DFT results

compound & symmetry & system & theory & remark & result \\
\hline
Sr$_{3}$Sc$_{2}$Li$_{2}$O$_{5}$Se$_{2}$ & I4/mmm, #139 & - & r2SCAN+D3(BJ) & - & lowest zone-center optical phonon frequency (negative if imaginary) 16.47 cm^-1; average electronic part of the relative permittivity 4.347; static refractive index n(0) averaged over directions 2.085; Δn (n$_{e}$ − n$_{o}$) 0.002 \\
SrZrO$_{2}$S & P4mm, #99 & - & DFT-PBEsol & - & lowest zone-center optical phonon frequency (negative if imaginary) 141.7 cm^-1; average electronic part of the relative permittivity 4.950; static refractive index n(0) averaged over directions 2.225; Δn (n$_{e}$ − n$_{o}$) 0.140 \\
W$_{3}$Fe$_{5}$ & P4/mmm, #123 & under 4.5 GPa pressure & DFT-HSE06 & - & lowest zone-center optical phonon frequency (negative if imaginary) 65.92 cm^-1 \\
CuSnBi & P6$_{3}$mc, #186 & under 1 GPa pressure & DFT-r2SCAN & - & lowest zone-center optical phonon frequency (negative if imaginary) 31.12 cm^-1 \\
Ta$_{3}$NbRh$_{4}$In$_{2}$ & Amm2, #38 & +1.6% equibiaxial strain in (010) & PET-OMAD-S (machine-learned potential) & - & lowest zone-center optical phonon frequency (negative if imaginary) 79.26 cm^-1 \\
B2 RhAl & Pm-3m & -3% biaxial strain in the (110) plane, other dimensions held & CHGNet 0.3.0 (machine-learned potential) & - & lowest zone-center optical phonon frequency (negative if imaginary) 222.2 cm^-1 \\
Mg$_{6}$La$_{4}$AgAu & Fmm2, #42 & - & SevenNet-l3i5 (machine-learned potential) & doubtful: it relaxed to a cell whose proportions differ from the given one's by over 8% & lowest zone-center optical phonon frequency (negative if imaginary) -49.61 cm^-1 \\
Cs$_{4}$AuBr$_{3}$ & Cmmm, #65 & - & DFT-r2SCAN & - & lowest zone-center optical phonon frequency (negative if imaginary) 21.76 cm^-1 \\
La$_{2}$AgCuSi$_{2}$ & P$\bar{6}$m2, #187 & - & MACE-MPA-0 (machine-learned potential) & - & lowest zone-center optical phonon frequency (negative if imaginary) 73.99 cm^-1 \\
MnCo$_{2}$CuN & P4/mmm, #123 & - & optPBE-vdW & - & lowest zone-center optical phonon frequency (negative if imaginary) 126.9 cm^-1 \\
CeSnO$_{4}$ & P4/mmm, #123 & -4.5% biaxial strain in (001), no Poisson relaxation & DFT-PBEsol & - & lowest zone-center optical phonon frequency (negative if imaginary) -262.3 cm^-1 \\
RbNaLi$_{2}$S$_{2}$ & P4mm, #99 & - & DFT-PBEsol & - & lowest zone-center optical phonon frequency (negative if imaginary) 88.04 cm^-1; mean phonon thermal conductivity κ$_{ph}$ at a temperature of 300 K 1.913 W/m-K; κ$_{L}$ perpendicular to c at 300 K 2.371 W/m-K; average κ$_{L}$ at 300 K (isotopically pure) 1.927 W/m-K; average electronic part of the relative permittivity 3.853; static refractive index n(0) averaged over directions 1.963 \\
Mg6Tl2N & Fm-3m & - & DFT-PBEsol & - & lowest zone-center optical phonon frequency (negative if imaginary) 62.55 cm^-1 \\
Cd2Si2Bi3Sb & C2 & - & DFT-PBEsol & - & lowest zone-center optical phonon frequency (negative if imaginary) 18.57 cm^-1 \\
AgCuHgSiS4 & I-4 & - & DFT-PBEsol & - & lowest zone-center optical phonon frequency (negative if imaginary) 32.92 cm^-1 \\
MoPt8 & I4/mmm & - & DFT-r2SCAN & - & lowest zone-center optical phonon frequency (negative if imaginary) 80.84 cm^-1 \\
Hf$_{2}$SnC & R3m, #160 & - & PET-OMAD-S (machine-learned potential) & - & lowest zone-center optical phonon frequency (negative if imaginary) 71.65 cm^-1 \\
hexagonal Mn3Sn & P63/mmc & - & DFT-r2SCAN & - & lowest zone-center optical phonon frequency (negative if imaginary) 100.9 cm^-1 \\
Ba$_{3}$SeO$_{6}$ & R$\bar{3}$, #148 & - & DFT-r2SCAN & - & lowest zone-center optical phonon frequency (negative if imaginary) 56.01 cm^-1 \\
Mg3ZnSe4 & R-3m & - & PET-OMAD-S (machine-learned potential) & - & lowest zone-center optical phonon frequency (negative if imaginary) 50.37 cm^-1 \\
Ti & P6/mmm, #191 & uniaxial strain ε = -1.2% along [1$\bar{1}$00] & DFT-HSE06 & - & lowest zone-center optical phonon frequency (negative if imaginary) 116.1 cm^-1 \\
La3CuAl3Si2 & P-62m & - & DFT-PBEsol & - & lowest zone-center optical phonon frequency (negative if imaginary) 81.35 cm^-1; phonon contribution to the basal-plane electrical resistivity at 300 K 75.71 uOhm cm; e-ph resistivity at 300 K (I ∥ c) 120.7 uOhm cm; electron-phonon coupling constant λ 0.692; 300 K electron mean free path 3.192 nm \\
Ag$_{2}$Ga$_{2}$STe$_{3}$ & C2, #5 & under 4.5 GPa pressure & DFT-r2SCAN & - & lowest zone-center optical phonon frequency (negative if imaginary) 30.81 cm^-1 \\
Ca2CuAl7 & P4mm & - & DFT-PBEsol & - & lowest zone-center optical phonon frequency (negative if imaginary) 95.76 cm^-1; phonon contribution to the basal-plane electrical resistivity at 300 K 9.155 uOhm cm; e-ph resistivity at 300 K (I ∥ c) 84.31 uOhm cm; electron-phonon coupling constant λ 0.239; 300 K electron mean free path 18.25 nm \\
Sn$_{4}$GeTe$_{5}$ & I4, #79 & shear strain of +1.12% between the [100] and [001] directions & DFT-PBEsol & - & lowest zone-center optical phonon frequency (negative if imaginary) 30.45 cm^-1 \\
MgSc$_{3}$Ag$_{2}$ & P4/mmm, #123 & - & DFT-r2SCAN & - & lowest zone-center optical phonon frequency (negative if imaginary) 73.67 cm^-1 \\
Nb$_{2}$W$_{3}$Mo$_{4}$ & P$\bar{3}$m1, #164 & +1% equibiaxial strain in (0001) & DFT-PBEsol & - & lowest zone-center optical phonon frequency (negative if imaginary) 117.9 cm^-1 \\
Zn$_{2}$Cd$_{3}$Se$_{2}$Te$_{3}$ & Imm2, #44 & under 2 GPa pressure & DFT-r2SCAN & - & lowest zone-center optical phonon frequency (negative if imaginary) 26.24 cm^-1 \\
CaAl2Te4 & P4/nbm & -0.5% biaxial strain in the (001) plane & DFT-PBEsol & - & lowest zone-center optical phonon frequency (negative if imaginary) 51.75 cm^-1 \\
La$_{2}$Pd$_{2}$SiAs & P$\bar{6}$m2, #187 & under 2 GPa pressure & DFT-r2SCAN & - & lowest zone-center optical phonon frequency (negative if imaginary) 49.40 cm^-1 \\
LuAuO$_{2}$ & P6$_{3}$/mmc, #194 & - & PBEsol+U+D3 & - & lowest zone-center optical phonon frequency (negative if imaginary) 18.91 cm^-1 \\
ScSeF & P4/nmm, #129 & - & DFT-r2SCAN & - & lowest zone-center optical phonon frequency (negative if imaginary) 121.8 cm^-1; mean phonon thermal conductivity κ$_{ph}$ at a temperature of 300 K 3.636 W/m-K; κ$_{L}$ perpendicular to c at 300 K 4.513 W/m-K; lattice contribution to the c-axis thermal conductivity at 300 K 1.881 W/m-K; average κ$_{L}$ at 300 K (isotopically pure) 3.664 W/m-K \\